Simulation summary

r²SCAN predicts that a (11-2) slab of Ca5Si2N6 (C2/m) has an E_vac − E_VBM of 2.79 eV.
the study of adsorption in HSE06 (starting from r2SCAN's structures) gives a (101) slab of Ti2Ni2In (P42/mnm) an E_ads(O) from HSE06 of -1.76 eV, an E_ads(N) from HSE06 of -1.95 eV and an E_ads(N) − E_ads(O) (HSE06) of -0.185 eV.
r²SCAN predicts that Sm2CoC (Immm) (remark: 4f moments left out) has a total magnetic moment per atom of 0.00 μ_B/atom.
r²SCAN predicts that a (110) slab of CsCl-type CaCd has a work function Φ of 3.17 eV.